First-principles data

crystal  space group  system  functional  remark  result
BaRh2In5  -  (010) film, about 8 Å thick (on the ordered crystal's own axes)  r²SCAN  -  electronic density of states near the Fermi level (within about 0.2 eV) 0.584 states/eV per atom
F1 H1 Mg1 O1  #62  selenium dopant on an oxygen site, 1 in 8  SevenNet-0 (machine-learned potential)  -  substitutional energy 4.51 eV
Nb1 Pd8 (100) surface  #139  12.4 Å film  r²SCAN+D3(BJ)-ATM  doubtful: it includes the strain energy of another functional's geometry  E_surf 2.21 J/m2
HfPtGa  P-62c  -  HSE  -  electronic density of states near the Fermi level (within about 0.4 eV) 0.213 states/eV per atom
Mo5 Nb1 Pt2  #115  palladium dopant on a platinum site, 1 in 8  r²SCAN+SOC  -  electronic density of states near the Fermi level (within about 0.4 eV) 1.007 states/eV per atom
Au3 Cu1  #59  nickel dopant on a gold site (site 2 of 2), 1 in 24  HSE  doubtful: it includes the strain energy of another functional's geometry  substitutional energy 0.52 eV
zircon-type LaVO₄  -  platinum dopant on a vanadium site, 25% Pt  r²SCAN+SOC  -  calculated E_gap (HOMO-LUMO) 0.517 eV
Ag2 Br4 Pb1 (110) surface  #12  12.7 Å film  MS2  -  valence band maximum below the vacuum level 6.23 eV
Mo1 Si1 V1  -  (101̄0)-oriented film, about 12 Å thick (on the ordered crystal's own axes)  HSE12  -  electronic density of states near the Fermi level (within about 0.2 eV) 0.419 states/eV per atom
GaSnTe  R-3m  sheet, 2 layers  LDA  -  calculated energy gap 0.00 eV
Ag2Cr2TiSe6  P-31m  (10-10) surface, 10.8 Å film  r²SCAN  -  mean nearest-neighbor separation 2.503 Å; separation of the film's two opposite outermost atomic planes 9.562 Å; minimum nearest-neighbour distance 2.411 Å
Hf3Si2  P4/mbm  (101) surface, 4.8 Å film  GGA-PBEsol  -  E_surf 2.54 J/m2
Ti2PdZn  F-43m  Mn substituting for Ti (next to 4 Pd and 4 Ti), 1 in 16  SOGGA  -  electronic density of states near the Fermi level (within about 0.4 eV) 0.884 states/eV per atom; spin polarisation of the electronic states near the Fermi level 58.76 %; net μ_spin per cell 19.08 μB; largest atomic spin magnetic moment 3.472 μB
Ag1 Li1 Mo1 O4 (100) surface  #82  10.1 Å film  PET-MAD-S 1.6 (machine-learned potential)  -  E_surf 0.33 J/m2
Hf1 N1 Ti1  #156  neutral hafnium vacancy, 27-atom cell, from the pure elements  SG4  doubtful: it includes the strain energy of another functional's geometry  formation energy 3.88 eV
O6 Sn2 Ti1  #136  -  HSE  -  calculated width of the largest electronic gap close to EF 3.575 eV; calculated E_gap (HOMO-LUMO) 3.575 eV
MnGaSn  I4/mmm  (001) surface, 18.3 Å film  LDA  -  electron work function 4.83 eV
Ca4 Cd1 O5  #12  -  SevenNet-l3i5 (machine-learned potential)  -  V/N 14.0 Å3/atom
C1 F2 Sc2  #164  two-dimensional structure, 4 layers  rVV10  -  valence band maximum below the vacuum level 5.10 eV
Ag1 Cd3 Cu2 Mg2  #21  -  HSE  -  V/N 17.9 Å3/atom
LaIrSbO  P4/nmm  -  LDA  doubtful: it includes the strain energy of another functional's geometry  formation energy per atom -1.89 eV atom⁻¹
FrICl2  R-3m  Se substituting for I, 1 in 8  r²SCAN+D4  -  net μ_spin per cell 1 μB; largest atomic spin magnetic moment 0.473 μB
Al2 Ni1 Ta1  -  (110)-oriented film, about 8 Å thick (on the ordered crystal's own axes), with Ge for the outermost Al  HSE  doubtful  electron work function 4.23 eV
PtZn3  I4/mmm  Ag substituting for Pt, 1 in 9  HISS  -  electronic density of states near the Fermi level (within about 0.4 eV) 0.164 states/eV per atom